Simulation summary

amorphous InGaZnO₄, O atom (of a hydroxyl; neighbours Ga at 2.00 Å (which has 5 O), In at 2.28 Å (5 O); H at 0.982 Å; 0.98 Å from the defect) at interstitial H (charge +1; as a hydroxyl; nearest metals Ga at 2.4 Å, In at 2.6 Å, Ga at 2.8 Å, Ga at 2.9 Å and Zn at 3.0 Å) | HSE06 ΔSCF on r2SCAN geometries (remark: a learned potential made the glass; includes a lasting rearrangement of the glass; without the cell's charged background, about 0.2 eV higher per unit of positive charge) | ΔBE(O 1s) relative to the O mean in the defect-free film 0.90 eV